Within DFT (PBEsol), the (11-20) surface of Al4P3Sb (R3m) (8.0 Å film) is found to have an average nearest-neighbor distance ⟨d_NN⟩ of 2.377 Å, a vertical distance between the film's topmost and bottommost nuclei of 7.341 Å and a shortest nearest-neighbor distance of 2.322 Å.
Ru(10-10) (7.0 Å thick) was studied in DFT (PBEsol), where its average nearest-neighbor distance ⟨d_NN⟩ equals 2.596 Å, its vertical distance between the film's topmost and bottommost nuclei equals 5.181 Å and its shortest nearest-neighbor distance equals 2.594 Å.
A sheet of SnO (Pmn21) (1 layer) was studied in PBE+D3(BJ), where its average nearest-neighbor distance ⟨d_NN⟩ equals 2.154 Å, its separation of the outermost nuclei along the surface normal equals 2.685 Å and its lattice parameter along the a axis equals 3.392 Å.
Within DFT (PBEsol), trigonal Ni2 Pt1(10-11) (P-3m1, no. 164) (4.3 Å thick) is found to have an average nearest-neighbor distance ⟨d_NN⟩ of 2.383 Å, a vertical distance between the film's topmost and bottommost nuclei of 2.876 Å and a shortest nearest-neighbor distance of 2.345 Å.